Calculated properties

Task: estimate the r²SCAN result for a Ni-for-Al substitution in cubic Al4As3P (space group #215) (1 in every 16 substituted).
Answer: substitution energy 2.4 eV